Calculated properties

cobalt monosilicide (CoSi) (space group P2_13, No. 198), carbon atoms randomly occupying silicon lattice sites, 12.0 defects per 100 lattice sites, i.e. 24% of the Si sublattice | PBEsol (remark: many defects may have changed form on relaxing; not fully relaxed) | typical C–C NN distance 2.73 angstrom | typical separation of C from its nearest Si neighbour 2.52 angstrom | typical separation of C from its nearest Co neighbour 1.91 angstrom | typical Si–Si NN distance 2.62 angstrom | typical separation of Si from its nearest Co neighbour 2.23 angstrom | typical Co–Co NN distance 2.50 angstrom
hafnium nitride (HfN) (space group Fm-3m, No. 225), carbon atoms randomly occupying nitrogen lattice sites, 12.0 defects per 100 lattice sites, i.e. 24% of the N sublattice | PBEsol | typical C–C NN distance 3.20 angstrom | typical separation of C from its nearest N neighbour 3.18 angstrom | typical separation of C from its nearest Hf neighbour 2.23 angstrom | typical N–N NN distance 3.17 angstrom | typical separation of N from its nearest Hf neighbour 2.25 angstrom | typical Hf–Hf NN distance 3.17 angstrom
nickel monosilicide (NiSi) (space group Pnma, No. 62), randomly located carbon interstitial defects (C_i), defect-to-lattice-site ratio 12.0:100, DFT site search used to set the initial position | PBEsol (remark: the interstitials may not be on their most stable site; a cell changed shape, which a film might not allow; not fully relaxed) | typical C–C NN distance 3.50 angstrom | typical separation of C from its nearest Ni neighbour 1.94 angstrom | typical separation of C from its nearest Si neighbour 1.85 angstrom | typical Ni–Ni NN distance 2.59 angstrom | typical separation of Ni from its nearest Si neighbour 2.27 angstrom | typical Si–Si NN distance 2.63 angstrom
WSi2 (space group I4/mmm), randomly placed C atoms on Si sites, 5.8 per 100 lattice sites, or 9% of the Si sites | PBEsol (remark: many defects may have changed form on relaxing; some light atoms bonded to each other) | typical C–C NN distance 3.19 angstrom | typical separation of C from its nearest W neighbour 2.24 angstrom | typical separation of C from its nearest Si neighbour 2.09 angstrom | typical W–W NN distance 3.12 angstrom | typical separation of W from its nearest Si neighbour 2.57 angstrom | typical Si–Si NN distance 2.58 angstrom